DFT results

| crystal | case | theory | remark | result |
|---|---|---|---|---|
| solid C3H9Cl3N2Si (SMILES CN(C)N(C)[Si](Cl)(Cl)Cl) | molecular crystal, space group P21/c, 4 formula units per primitive cell | PBE0-D4//rev-vdW-DF2 | the same calculation in rev-vdW-DF2 missed its lab check on differences between like compounds | static sublimation energy without vibrational contributions 73.5 kJ/mol; ΔH_subl at T = 298 K 68.4 kJ/mol; D4 term of the sublimation energy excluding zero-point and thermal effects 76.4 kJ/mol |
| sublimation 1/2 Ga2(C7H17N2)2H4(s) → GaC7H19N2(g) (C7H17N2 has SMILES CN(C)CC(C)(C)C[NH-]) | molecular crystal, SG P21/c, 2 f.u./primitive cell | r2SCAN-D4//rev-vdW-DF2 | the same calculation in rev-vdW-DF2 missed its lab check on differences between like compounds | static sublimation energy without vibrational contributions 115.5 kJ/mol; heat of sublimation at 298 K (approximated as static energy − 2RT) 110.6 kJ/mol |
| solid Pb(Me)4 | molecular crystal, space group Pa-3, 8 formula units per primitive cell | rev-vdW-DF2 | this method missed its lab check on differences between like compounds; the crystal has an imaginary mode; this functional's sublimation energies depend on the pseudopotentials | static sublimation energy without vibrational contributions 55.6 kJ/mol; ΔH_subl at T = 298 K 48.1 kJ/mol; E_coh (relative to isolated molecules at the in-crystal geometry) 56.8 kJ/mol; molecular relaxation energy (gas-phase minimum minus isolated molecule at its crystal geometry) -1.2 kJ/mol |
| solid C12H32N4Si (SMILES CC(C)N[Si](NC(C)C)(NC(C)C)NC(C)C) | molecular crystal, space group C2, 1 formula unit per primitive cell | PBE0-D4//rev-vdW-DF2 | the same calculation in rev-vdW-DF2 missed its lab check on differences between like compounds | static sublimation energy without vibrational contributions 112.7 kJ/mol; ΔH_subl at T = 298 K 106.9 kJ/mol; D4 term of the sublimation energy excluding zero-point and thermal effects 115.6 kJ/mol |
| solid Ti(C10H11)Cl3 (C10H11 has SMILES c1cc2c([cH-]1)C1CCC2C1) | molecular crystal, space group Pca21, 4 formula units per primitive cell | rev-vdW-DF2 | this method missed its lab check on differences between like compounds; this functional's sublimation energies depend on the pseudopotentials | static sublimation energy without vibrational contributions 110.8 kJ/mol; heat of sublimation at 298 K (approximated as static energy − 2RT) 105.8 kJ/mol; E_coh (relative to isolated molecules at the in-crystal geometry) 113.2 kJ/mol; molecular relaxation energy (gas-phase minimum minus isolated molecule at its crystal geometry) -2.4 kJ/mol |
| solid Ru(C11H19Si)2 (C11H19Si has SMILES CC(C)(C)[Si](C)(C)[c-]1cccc1) | molecular crystal, space group Pbcn, 4 formula units per primitive cell, hypothetical packing copied from the Fe analogue | r2SCAN-D4//rev-vdW-DF2 | the same calculation in rev-vdW-DF2 missed its lab check on differences between like compounds | static sublimation energy without vibrational contributions 118.1 kJ/mol; heat of sublimation at 298 K (approximated as static energy − 2RT) 113.1 kJ/mol; D4 term of the sublimation energy excluding zero-point and thermal effects 88.0 kJ/mol |
| solid Ir(C7H9O2)3 (C7H9O2 has SMILES CC(=O)C1=C([O-])CCC1) | hypothetical molecular crystal, P21/c, primitive cell containing 4 f.u., structure prototype: the Al analog | PBE0-D4//rev-vdW-DF2 | the same calculation in rev-vdW-DF2 missed its lab check on differences between like compounds | static sublimation energy without vibrational contributions 167.4 kJ/mol; heat of sublimation at 298 K (approximated as static energy − 2RT) 162.5 kJ/mol; D4 term of the sublimation energy excluding zero-point and thermal effects 180.4 kJ/mol |
| sublimation 1/2 Y2(C2H12B2N)6(s) → YB6C6H36N3(g) (C2H12B2N has SMILES [BH3-][N+]([BH3-])(C)C) | molecular crystal, space group Pna21, 4 formula units per primitive cell | rev-vdW-DF2 | this method missed its lab check on differences between like compounds; this functional's sublimation energies depend on the pseudopotentials | static sublimation energy without vibrational contributions 205.3 kJ/mol; heat of sublimation at 298 K (approximated as static energy − 2RT) 200.3 kJ/mol |
| solid Mg(C8H20N2)(hfac)2 (C8H20N2 has SMILES CCN(CC)CCN(C)C) | molecular crystal, space group P21/c, 4 formula units per primitive cell, an ordered model of a disordered crystal | r2SCAN+rVV10//rev-vdW-DF2 | the same calculation in rev-vdW-DF2 missed its lab check on differences between like compounds | static sublimation energy without vibrational contributions 138.7 kJ/mol; heat of sublimation at 298 K (approximated as static energy − 2RT) 133.7 kJ/mol |
| solid Ga(C6H14NS)2Cl (C6H14NS has SMILES CN(C)CC(C)(C)[S-]) | molecular crystal, space group P212121, 4 formula units per primitive cell, hypothetical packing copied from the In analogue | rev-vdW-DF2 | this method missed its lab check on differences between like compounds; this functional's sublimation energies depend on the pseudopotentials | static sublimation energy without vibrational contributions 128.8 kJ/mol; heat of sublimation at 298 K (approximated as static energy − 2RT) 123.8 kJ/mol; E_coh (relative to isolated molecules at the in-crystal geometry) 134.3 kJ/mol; molecular relaxation energy (gas-phase minimum minus isolated molecule at its crystal geometry) -5.5 kJ/mol |
| solid C8H20GeN2O2 (SMILES CN(C)CC[O][Ge][O]CCN(C)C) | molecular crystal, P212121, Z = 8 (primitive cell) | rev-vdW-DF2 | this method missed its lab check on differences between like compounds; this functional's sublimation energies depend on the pseudopotentials | static sublimation energy without vibrational contributions 96.2 kJ/mol; heat of sublimation at 298 K (approximated as static energy − 2RT) 91.3 kJ/mol; E_coh (relative to isolated molecules at the in-crystal geometry) 99.0 kJ/mol; molecular relaxation energy (gas-phase minimum minus isolated molecule at its crystal geometry) -2.8 kJ/mol |
| sublimation Al2(C7H10NO)2(Me)4(s) → Al2(C7H10NO)2(Me)4(g) (C7H10NO has SMILES [O-]N=C1CC2CCC1C2) | molecular crystal, SG C2/c, 2 f.u./primitive cell | rev-vdW-DF2 | this method missed its lab check on differences between like compounds; this functional's sublimation energies depend on the pseudopotentials | static sublimation energy without vibrational contributions 153.7 kJ/mol; heat of sublimation at 298 K (approximated as static energy − 2RT) 148.8 kJ/mol; E_coh (relative to isolated molecules at the in-crystal geometry) 160.8 kJ/mol; molecular relaxation energy (gas-phase minimum minus isolated molecule at its crystal geometry) -7.1 kJ/mol |